Computed values

Compound, System, Method, Remark, Result
atomic S adsorbed on α-cristobalite SiO2(101) with 4.9 single silanols per nm², coverage 0.61 per nm², r²SCAN+rVV10, "this method missed its lab check; at best metastable, as a reacted form is lower in r2SCAN+rVV10; a bond of the surface opens", E_ads (negative for stable adsorption) -0.81 eV
low-density amorphous InGaZnO4 (5.24 g/cm³), "O atom (bonded to 2 In and 1 Zn; to 3 In and 1 Zn without the defect; 2.68 Å from the defect) at interstitial H (charge -1; as H on metal; nearest metals In at 1.8 Å, In at 1.9 Å, Zn at 2.8 Å, Zn at 3.0 Å and Zn at 3.3 Å)", r2SCAN meta-GGA, such values missed their lab check; a learned potential made the glass; usually not the lowest form at this charge; includes a lasting rearrangement of the glass, ¹⁷O quadrupolar coupling constant C_Q 2.87 MHz; η (EFG) 0.66